Calculated properties

- In6P3As2Sb (Pmm2): DFT (PBEsol) Debye temperature Θ_D from the average sound velocity 248.3 K